We ran r2SCAN+rVV10 on a surface Si atom (bonded to 3 Si, and to O of the adsorbate; 0.4 Å below the adsorbate-free surface's top heavy atom) beside intact adsorbed acetic acid on Si(100)-p(2×2) (clean, buckled dimers) (coverage 0.85 per nm²) and found that its shortest bond length Si-Si is 2.34 Å, its longest bond length Si-Si is 2.35 Å and its bond length Si-O (to the adsorbate) is 1.70 Å.